Computed values

compound, space group, method, remark, result
CaPd9In2, P4/mmm, DFT (r2SCAN), -, states at the Fermi level 0.73 per eV per atom
Sr5Al3F19, I4/m, DFT (r2SCAN), -, hole mass (along c) 24 m_e
MgPd9Bi2, P4/mmm, DFT (r2SCAN), -, bulk modulus 144 GPa
AuPF6, Fm-3m, r2SCAN + spin-orbit coupling, -, valence spin splitting 0.00 meV; valence spin splitting coefficient α 0.00 eV Å; conduction spin splitting 0.00 meV; conduction spin splitting coefficient α 0.00 eV Å
Ba2Mn(BO3)2, R-3m, r2SCAN+U, -, formation energy -2.90 eV/atom
CaEu2AsCl3, P4/mmm, r2SCAN+rVV10, -, magnetic moment 2.00 μB/atom
C11H8N4O7, P-1, r2SCAN+rVV10 shifted to the HSE06 gap, -, refractive index at long wavelengths 1.91; electronic permittivity 3.66; refractive index at 589 nm 2.07; birefringence at long wavelengths 0.641; birefringence at 589 nm 0.857; Abbe number 5.2
Li3CrO4Cl, P4/nmm, DFT (r2SCAN), -, mean Bader charge (Li) 0.91 e; mean Bader charge (Cr) 2.21 e; mean Bader charge (Cl) -0.87 e; mean Bader charge (O) -1.02 e
CaRhIr2Ga4, R-3m, DFT (r2SCAN), -, reflectance (450 nm) 45 %; reflectance (550 nm) 56 %; reflectance (633 nm) 53 %; reflectance (650 nm) 53 %
Ba2PtZn2, C2/m, DFT (r2SCAN), -, elastic constant (C11) 47.1 GPa; elastic constant (C12) 24.1 GPa; elastic constant (C13) 20.4 GPa; elastic constant (C22) 52.2 GPa; elastic constant (C23) 27.6 GPa; elastic constant (C33) 45.4 GPa
Mn3Fe(PO4)4, Cm, r2SCAN+U, -, electron effective mass 2.80 m_e
Li3TlCl6, R3, r2SCAN shifted to the HSE06 gap, -, refractive index at long wavelengths 1.88; electronic permittivity 3.52; refractive index at 589 nm 1.94; birefringence at long wavelengths 0.006; birefringence at 589 nm 0.004; Abbe number 17
TmYH2Br4, P-6m2, r2SCAN+rVV10, 4f levels left out, energy above hull 2 meV/atom; density 5.57 g/cm³
ordered GeTe0.75Se0.25, P2/c, r2SCAN+rVV10, -, field gradient Vzz (Se) 4.09 ×10²¹ V/m²; field gradient's asymmetry (Se) 0.03
MnNi2InN, P4/mmm, DFT (r2SCAN), -, states at the Fermi level per eV per atom of its element (Mn 3d) 0.71; states at the Fermi level per eV per atom of its element (Ni 3d) 0.47; states at the Fermi level per eV per atom of its element (In 5s) 0.12; states at the Fermi level per eV per atom of its element (In 5p) 0.20; states at the Fermi level per eV per atom of its element (N 2p) 0.16
Sr4NiRuO8, Cmmm, hybrid DFT (HSE06), -, calculated least direct gap 1.29 eV